We ran r²SCAN on LiSc2O3 in Cmmm, no. 65 (remark: 81% if the elements aren't told apart) and found that its Wulff area ratio A_{hkl}/A_total for the dominant form is 34 %. We ran r2SCAN+rVV10 on Sc5Hf5Ge6 in Amm2, no. 38 (remark: 41% if the elements aren't told apart) and found that its Wulff area ratio A_{hkl}/A_total for the dominant form is 29 %. When Ti5VC6 in C2/m, no. 12 is calculated with r²SCAN (remark: 100% if the elements aren't told apart), the Wulff area ratio A_{hkl}/A_total for the dominant form is 67 %. When UCu4Si2 in Pnnm, no. 58 is calculated with r²SCAN (remark: 36% if the elements aren't told apart), the Wulff area ratio A_{hkl}/A_total for the dominant form is 23 %.